## BiIn2Te4 [I4/m]
r2SCAN+rVV10 results
spin-spiral energy gain over the lowest collinear state: 0.0 meV per magnetic atom
angle away from parallel or antiparallel alignment for the spiral's nearest rotating spins: 0.00 deg
turn angle per unit length of the magnetic spiral: 0 ° per nm

## Ti2B2O7 [C2/m]
r2SCAN results
average volume per atom: 8.9 A^3/atom

## Ni6Pd8In [Cmmm]
r2SCAN results
E_f: -0.10 eV per atom

## NbWO4 [I41md], (100)-oriented surface
r2SCAN results
surface energy: 1.42 J/m^2

## Tl2NiGeO5 [P21/m]
r2SCAN+U results
computed minimum vertical gap between the valence and conduction bands: 0.26 eV

## Au5SbS4 [P-1]
r2SCAN+rVV10 results
E_f: -0.07 eV per atom

## K2Si2B6O [R-3m]
HSE06 results
computed minimum vertical gap between the valence and conduction bands: 3.61 eV

## LiNdCu2O4 [P42/mmc]
HSE06 results
remark: 4f levels left out
computed minimum vertical gap between the valence and conduction bands: 3.07 eV

## trinickel diarsenide [P-6m2]
r2SCAN+rVV10 results
average volume per atom: 13.1 A^3/atom

## LiMgGe3N5 [Cc], spin polarization neglected
r2SCAN results
E_f: -0.53 eV per atom

## TiMn4Al3 [R-3m]
r2SCAN results
theoretical density: 5.09 g/cm³
energy above the lowest-energy combination of other phases: -1 meV per atom
crystal binding energy relative to isolated atoms: 3.87 eV per atom
electronic DOS g(EF): 0.37 per eV per atom

## platinum monosulfide [P42/m]
HSE06 results
computed bandgap energy: 1.28 eV
experiment: PtS (P42/mmc): band gap = 0.64 eV (thermal gap)

## ZnSnS [P21]
r2SCAN+rVV10 results
net magnetic moment μ: 0.00 μB per atom

## NaMgIr4 [F-43m]
r2SCAN results
remark: the magnetic order is undecided
net magnetic moment μ: 0.20 μB per atom

## TiMo2N4 [Pnnm]
BEEF-vdW results
E_f: -0.79 eV per atom

## Fe8Si [R-3], (11-20) surface
r2SCAN results
surface energy: 2.55 J/m^2